r2SCAN gives Mg/Ta co-doped zinc-blende GaN (33.3% Mg and 16.7% Ta, as fractions of cation sites) (unstressed, disorder represented by a single Ga24Mg16Ta8N48 quasirandom cell) (remark: not checked against measurements) a unit-cell dimension a of 4.629 Å.